DFT results

Calculations on Mo2 Nb1 S8 W1 in Imm2, orthorhombic with optB88-vdW (remark: doubtful) yield a density of states within about 0.4 eV of the Fermi level of 0.236 states/eV per atom.
With DFT-LDA, we obtain for Hf1 N4 Ta1 W2 in Pmm2, orthorhombic (Pmm2 chemical order, 44% hetero-pairs) a density of states within about 0.4 eV of the Fermi level of 0.270 states/eV per atom.
With GGA-PBE, we obtain for Nb1 O4 V1 in P-42_1m, tetragonal (treated as non-magnetic) (remark: doubtful) a density of states within about 0.4 eV of the Fermi level of 0.758 states/eV per atom.
Calculations on InGa5N4As2 in Cm (-1.5% uniaxial strain along [010]) with GGA-PBEsol yield a density of states within about 0.4 eV of the Fermi level of 0.065 states/eV per atom, an energy relative to the unstrained cell of 1.848 meV/atom and a uniaxial stress, positive in tension of -2.406 GPa.
Calculations on Nb2 O8 Ta1 Ti1 in Pmmm, orthorhombic (same cell size and shape as Nb2TiVO8) with GGA-PBEsol yield a density of states within about 0.4 eV of the Fermi level of 0.511 states/eV per atom.
Calculations on Hf3 Re1 S8 in Pmm2, orthorhombic with PBE+D3(BJ) yield a density of states within about 0.4 eV of the Fermi level of 0.252 states/eV per atom.
With GGA-PBE, we obtain for WMo3N4 in P-3m1 a density of states within about 0.4 eV of the Fermi level of 0.376 states/eV per atom.
With r²SCAN, we obtain for C14 ScMn2 a density of states within about 0.4 eV of the Fermi level of 1.049 states/eV per atom.
With GGA-PBE, we obtain for Co1 F7 Li4 in F-43m, cubic (remark: doubtful: the cell's symmetry or starting geometry may have kept it from a lower structure) a density of states within about 0.4 eV of the Fermi level of 0.326 states/eV per atom and a spin polarisation near the Fermi level of -96.55 %.
Calculations on TlTi5S8 in C2/m with optB88-vdW yield a density of states within about 0.4 eV of the Fermi level of 0.641 states/eV per atom.
With GGA-PBEsol, we obtain for As2 Ni1 in Pa-3, cubic (same cell size and shape as PtAs2) a density of states within about 0.4 eV of the Fermi level of 0.422 states/eV per atom.
Calculations on Ba2LaCu2VO8 in P4/mmm with GGA-PBEsol (remark: doubtful) yield a density of states within about 0.4 eV of the Fermi level of 0.189 states/eV per atom.
Calculations on As1 I1 Mo1 in Pnma, orthorhombic (biaxially strained by +1% in the (001) plane) with PBE+D3(BJ) yield a density of states within about 0.4 eV of the Fermi level of 0.601 states/eV per atom, an energy relative to the unstrained cell of 2.121 meV/atom and a mean in-plane stress, positive in tension of 1.466 GPa.
Calculations on Mo1 S8 Ti3 in P-6m2, hexagonal (uniaxial strain ∥ [11-20]: +2.4%) with r²SCAN (remark: doubtful) yield a density of states within about 0.4 eV of the Fermi level of 0.202 states/eV per atom.
With vdW-DF2, we obtain for hollandite KIr4O8 in I4/m, tetragonal (remark: doubtful: the average over energy may be far from the value at the Fermi level itself, and can even change the other way) a density of states within about 0.4 eV of the Fermi level of 0.545 states/eV per atom.
With PBE+D3(BJ), we obtain for As1 B4 Ga2 N5 in P3m1, trigonal (P = 1.5 GPa) a density of states within about 0.4 eV of the Fermi level of 0.190 states/eV per atom.